La₂Cu₂Au intermetallic (C2/m) by DFT (r2SCAN) => states at the Fermi level per eV per atom of its element (La 5d) 1.20, states at the Fermi level per eV per atom of its element (La 4f) 0.12, states at the Fermi level per eV per atom of its element (Cu 3d) 0.072, states at the Fermi level per eV per atom of its element (Au 5d) 0.062
Rh₃PtGa₂ intermetallic (Pmc2₁) by DFT (r2SCAN) => states at the Fermi level per eV per atom of its element (Rh 4d) 0.91, states at the Fermi level per eV per atom of its element (Pt 5d) 0.55, states at the Fermi level per eV per atom of its element (Ga 4s) 0.036, states at the Fermi level per eV per atom of its element (Ga 4p) 0.15
MoFe2Rh5 (I4/mmm) by DFT (r2SCAN) => states at the Fermi level per eV per atom of its element (Mo 4d) 0.43, states at the Fermi level per eV per atom of its element (Fe 3d) 0.63, states at the Fermi level per eV per atom of its element (Rh 4d) 0.62
CaPdAl intermetallic (Imma) by DFT (r2SCAN) => states at the Fermi level per eV per atom of its element (Ca 3d) 0.32, states at the Fermi level per eV per atom of its element (Pd 4d) 0.18, states at the Fermi level per eV per atom of its element (Al 3p) 0.51
PdSe2 (R-3m) by r2SCAN+rVV10 => states at the Fermi level per eV per atom of its element (Pd 4d) 0.14, states at the Fermi level per eV per atom of its element (Se 4p) 0.24
Zr4Ga3Ge (Pmm2) by DFT (r2SCAN) => states at the Fermi level per eV per atom of its element (Zr 4d) 0.82, states at the Fermi level per eV per atom of its element (Ga 4s) 0.005, states at the Fermi level per eV per atom of its element (Ga 4p) 0.12, states at the Fermi level per eV per atom of its element (Ge 4s) 0.004, states at the Fermi level per eV per atom of its element (Ge 4p) 0.058
calcium gold germanide (Ca₄Au₅Ge₃) (Cm) by DFT (r2SCAN) => states at the Fermi level per eV per atom of its element (Ca 3d) 0.33, states at the Fermi level per eV per atom of its element (Au 5d) 0.062, states at the Fermi level per eV per atom of its element (Ge 4s) 0.025, states at the Fermi level per eV per atom of its element (Ge 4p) 0.38
Ca₇Mn₇O₂₃SrTi (P1) by r2SCAN+U => states at the Fermi level per eV per atom of its element (Sr 4d) 0.005, states at the Fermi level per eV per atom of its element (Ca 3d) 0.004, states at the Fermi level per eV per atom of its element (Mn 3d) 0.25, states at the Fermi level per eV per atom of its element (Ti 3d) 0.015, states at the Fermi level per eV per atom of its element (O 2p) 0.046
hafnium vanadium gallium nitride (HfVGaN) (P3̄m1) by DFT (r2SCAN) => states at the Fermi level per eV per atom of its element (Hf 5d) 0.32, states at the Fermi level per eV per atom of its element (V 3d) 0.75, states at the Fermi level per eV per atom of its element (Ga 4s) 0.011, states at the Fermi level per eV per atom of its element (Ga 4p) 0.12, states at the Fermi level per eV per atom of its element (N 2p) 0.072
lanthanum yttrium bismuth arsenide (LaYBiAs) (R3m) by r2SCAN+rVV10 => states at the Fermi level per eV per atom of its element (As 4p) 0.054
HfGa₂ intermetallic (I4₁/amd) by DFT (r2SCAN) => states at the Fermi level per eV per atom of its element (Hf 5d) 0.49, states at the Fermi level per eV per atom of its element (Ga 4s) 0.048, states at the Fermi level per eV per atom of its element (Ga 4p) 0.13
cerium ruthenium silicide (CeRuSi₂) (P2₁/m) by DFT (r2SCAN) => states at the Fermi level per eV per atom of its element (Ce 5d) 0.41, states at the Fermi level per eV per atom of its element (Ce 4f) 1.20, states at the Fermi level per eV per atom of its element (Ru 4d) 0.28, states at the Fermi level per eV per atom of its element (Si 3p) 0.15
Y4SiS3 (I4/mmm) by DFT (r2SCAN) => states at the Fermi level per eV per atom of its element (Y 4d) 0.50, states at the Fermi level per eV per atom of its element (Si 3p) 0.16, states at the Fermi level per eV per atom of its element (S 3p) 0.059
lanthanum tin antimonide (La₆SnSb₅) (C2/m) by r2SCAN+rVV10 => states at the Fermi level per eV per atom of its element (La 5d) 0.31, states at the Fermi level per eV per atom of its element (La 4f) 0.089, states at the Fermi level per eV per atom of its element (Sn 5s) 0.002, states at the Fermi level per eV per atom of its element (Sn 5p) 1.96, states at the Fermi level per eV per atom of its element (Sb 5s) 0.003, states at the Fermi level per eV per atom of its element (Sb 5p) 0.35
La₂MgAg₄Ga₃ intermetallic (P4̄m2) by DFT (r2SCAN) => states at the Fermi level per eV per atom of its element (La 5d) 1.31, states at the Fermi level per eV per atom of its element (La 4f) 0.11, states at the Fermi level per eV per atom of its element (Ag 4d) 0.087, states at the Fermi level per eV per atom of its element (Ga 4s) 0.032, states at the Fermi level per eV per atom of its element (Ga 4p) 0.85
AsTe₂Y₃ (P3̄m1) by r2SCAN+rVV10 => states at the Fermi level per eV per atom of its element (Y 4d) 0.71, states at the Fermi level per eV per atom of its element (As 4s) 0.007, states at the Fermi level per eV per atom of its element (As 4p) 0.082, states at the Fermi level per eV per atom of its element (Te 5s) 0.006, states at the Fermi level per eV per atom of its element (Te 5p) 0.081
V₄Mn₃Ni intermetallic (Pmmm) by DFT (r2SCAN) => states at the Fermi level per eV per atom of its element (V 3d) 0.65, states at the Fermi level per eV per atom of its element (Mn 3d) 0.43, states at the Fermi level per eV per atom of its element (Ni 3d) 0.59
TaVRuAl intermetallic (F4̄3m) by DFT (r2SCAN) => states at the Fermi level per eV per atom of its element (Ta 5d) 0.054, states at the Fermi level per eV per atom of its element (V 3d) 0.054, states at the Fermi level per eV per atom of its element (Ru 4d) 0.013, states at the Fermi level per eV per atom of its element (Al 3p) 0.007
lanthanum rhodium platinum bromide (La₄RhPtBr₂) (P2/m) by r2SCAN+rVV10 => states at the Fermi level per eV per atom of its element (La 5d) 0.85, states at the Fermi level per eV per atom of its element (La 4f) 0.11, states at the Fermi level per eV per atom of its element (Rh 4d) 0.062, states at the Fermi level per eV per atom of its element (Pt 5d) 0.037, states at the Fermi level per eV per atom of its element (Br 4p) 0.038
MgAg₄Al₂ intermetallic (R3̄m) by DFT (r2SCAN) => states at the Fermi level per eV per atom of its element (Ag 4d) 0.051, states at the Fermi level per eV per atom of its element (Al 3p) 0.49
ZrTiGe2Sb2 (P4mm) by DFT (r2SCAN) => states at the Fermi level per eV per atom of its element (Zr 4d) 0.59, states at the Fermi level per eV per atom of its element (Ti 3d) 0.77, states at the Fermi level per eV per atom of its element (Ge 4s) 0.017, states at the Fermi level per eV per atom of its element (Ge 4p) 0.14, states at the Fermi level per eV per atom of its element (Sb 5s) 0.010, states at the Fermi level per eV per atom of its element (Sb 5p) 0.22
Fe₄Pd₃Pt intermetallic (Pmma) by DFT (r2SCAN) => states at the Fermi level per eV per atom of its element (Fe 3d) 0.86, states at the Fermi level per eV per atom of its element (Pd 4d) 0.21, states at the Fermi level per eV per atom of its element (Pt 5d) 0.23
RhSbTe (P2₁/c) by DFT (r2SCAN) => states at the Fermi level per eV per atom of its element (Rh 4d) 0.12, states at the Fermi level per eV per atom of its element (Sb 5s) 0.025, states at the Fermi level per eV per atom of its element (Sb 5p) 0.069, states at the Fermi level per eV per atom of its element (Te 5s) 0.014, states at the Fermi level per eV per atom of its element (Te 5p) 0.083
ZrPtAl₂ intermetallic (Cmcm) by DFT (r2SCAN) => states at the Fermi level per eV per atom of its element (Zr 4d) 0.73, states at the Fermi level per eV per atom of its element (Pt 5d) 0.14, states at the Fermi level per eV per atom of its element (Al 3p) 0.13